{"formula": "decomposition of surface-bound CHOH to surface-bound CH and OH on silicon-terminated C54-TiSi2(111)", "xc": "harmonic transition-state theory on RPBE//rev-vdW-DF2", "log10 of the forward rate coefficient in s⁻¹ at 200 °C": 9.6, "log10 of the forward rate coefficient in s⁻¹ at 300 °C": 10.2, "log10 of the forward rate coefficient in s⁻¹ at 400 °C": 10.7, "log₁₀(k_−1/s⁻¹), reverse step, per site with θ = 1 for each reacting adsorbate, T = 300 °C": -3.2}
{"formula": "substitutional Ir on the W site in amorphous WN", "case": "arithmetic mean over sites", "xc": "DFT-r2SCAN", "remark": "not checked against measurements; a learned potential made the glass", "substitution energy with bulk Ir and bulk W as reference states [eV]": 1.59}